{"formula": "tetragonal BaMn₂SnBi", "sg": "P4/nmm, no. 129", "xc": "r²SCAN", "volume [Å³/atom]": 28}
{"formula": "Ruddlesden-Popper Sr3Cr2O7", "sg": "I4/mmm", "xc": "GGA-PBE", "bulk modulus [GPa]": 143}
{"formula": "tetragonal KInGeTe₄", "sg": "I4̄, no. 82", "xc": "r²SCAN", "density [g/cm³]": 4.51, "energy above competing phases [meV/atom]": 23, "cohesive energy [eV/atom]": 2.82}
{"formula": "Li7N2Cl", "sg": "C2/m", "xc": "HSE", "computed band gap [eV]": 2.2}
{"formula": "orthorhombic RbOH·3H₂O", "sg": "Amm2, no. 38", "xc": "r²SCAN+rVV10", "net moment [μB/atom]": 0.0}
{"formula": "orthorhombic TlTaSe₃", "sg": "Pnma, no. 62", "xc": "HSE", "computed least direct gap [eV]": 0.82}
{"formula": "cubic TiV₂W", "sg": "F4̄3m, no. 216", "xc": "r²SCAN", "largest atomic moment [μB]": 1.68, "magnetisation [T]": 0.00, "size of the spin polarisation at Fermi level [%]": 0.0, "lead of parallel spins over the best other order [meV per magnetic atom]": -32}
{"formula": "alpha-titanium nitride bromide", "sg": "Pmmn, no. 59", "xc": "r²SCAN+rVV10", "density [g/cm³]": 4.31, "cohesive energy [eV/atom]": 5.37}
{"formula": "tetragonal gadolinium(III) sulfide", "sg": "P4̄m2, no. 115", "xc": "GGA-PBE", "density [g/cm³]": 5.89, "cohesive energy [eV/atom]": 5.37, "lab value": "Gd2S3 (Pnma): density = 6.187 g/cm³ (single crystal, X-ray)"}
{"formula": "cubic Ba₂LaPuO₆", "sg": "Fm3̄m, no. 225", "xc": "r²SCAN", "energy of formation [eV/atom]": -3.2}
{"formula": "tetragonal LiAlSiS₄", "sg": "I4̄, no. 82", "xc": "G0W0@r²SCAN", "least direct gap by G0W0 from r2SCAN [eV]": 5.47, "excess of the least direct gap over the band gap by G0W0 from r2SCAN [eV]": 0.15}
{"formula": "Ca2MnSbO6", "sg": "P-1", "xc": "r²SCAN+U+rVV10", "largest atomic moment [μB]": 3.35, "magnetisation [T]": 0.40, "lead of parallel spins over the best other order [meV per magnetic atom]": 1}
{"formula": "tetragonal Cs₂KAs", "sg": "P4/nmm, no. 129", "xc": "HSE", "computed band gap [eV]": 1.6}
{"formula": "tetragonal quicksilver", "sg": "I4/mcm, no. 140", "xc": "GGA-PBE", "net moment [μB/atom]": 0.0}
{"formula": "cubic potassium tetrathioantimonate", "sg": "I4̄3m, no. 217", "xc": "GGA-PBE", "density [g/cm³]": 2.50, "energy above competing phases [meV/atom]": 8, "cohesive energy [eV/atom]": 3.09}
{"formula": "rhombohedral Ba₂SrUO₆", "sg": "R3̄, no. 148", "xc": "r²SCAN", "volume [Å³/atom]": 17}